First-principles data

harmonic transition-state theory on RPBE//rev-vdW-DF2 predicts that ScCp2Cl* + AlH2* → ScCp2* + AlH2Cl* on the Al/Sc-terminated Al3Sc(111) surface has a base-10 logarithm of the per-site forward rate constant in s⁻¹ at 200 °C and unit coverages of 4.3, a base-10 logarithm of the per-site forward rate constant in s⁻¹ at 300 °C and unit coverages of 5.8, a base-10 logarithm of the per-site forward rate constant in s⁻¹ at 400 °C and unit coverages of 6.8 and a log10 of the reverse rate constant in s⁻¹ at 300 °C, per site at unit coverages of 10.8.
harmonic transition-state theory on r²SCAN+rVV10//rev-vdW-DF2 gives the reaction Mo(CH2CHCH2)Cp(CO)* → Mo(CH2CHCH2)(Cp)* + CO* on Mo(110) (remark: the same calculation in rev-vdW-DF2 missed its lab check on barriers) a log10 of the forward rate constant in s⁻¹ at 200 °C of 5.0, a log10 of the forward rate constant in s⁻¹ at 300 °C of 6.4, a log10 of the forward rate constant in s⁻¹ at 400 °C of 7.3 and a log10 of the reverse rate constant in s⁻¹ at 300 °C, per site at unit coverages of 7.1.
harmonic transition-state theory on RPBE//rev-vdW-DF2 gives the reaction AlCl2* → AlCl* + Cl* on Rh(211) a log10 of the forward rate constant in s⁻¹ at 200 °C of 13.0, a log10 of the forward rate constant in s⁻¹ at 300 °C of 13.0, a log10 of the forward rate constant in s⁻¹ at 400 °C of 12.9 and a log10 of the reverse rate constant in s⁻¹ at 300 °C, per site at unit coverages of 7.6.
harmonic transition-state theory on RPBE//rev-vdW-DF2 predicts that the reaction ZrCp2* → Zr(cyclo[CCHCHCHCH])(Cp)* + H* on Si-terminated ZrSi2(021) (axes c < a < b) has a log10 of the forward rate constant in s⁻¹ at 200 °C of 8.9, a log10 of the forward rate constant in s⁻¹ at 300 °C of 9.6, a log10 of the forward rate constant in s⁻¹ at 400 °C of 10.2 and a log10 of the reverse rate constant in s⁻¹ at 300 °C, per site at unit coverages of 0.3.